Calculations on 6H-SiC (space group P63mc) (started as P63mc (form 1)) with PBE (remark: doubtful: it includes the strain energy of another functional's geometry) yield a structural energy difference relative to the P3m1 form of -0.28 meV/atom.